Within PBEsol, TiAg (Imma) is found to have a magnetization M of 0.2 Bohr magnetons per atom.
Within r2SCAN, CoZn (Pmmn) is found to have a magnetization M of 0.8 Bohr magnetons per atom.
VCu6In (P4/mmm) (on the lattice of VPd6In) was studied in optB88-vdW, where its magnetization M equals 0.3 Bohr magnetons per atom.
Within HSE06, Ta3Mn5Co3Zn (P3m1) is found to have a magnetization M of 0.9 Bohr magnetons per atom.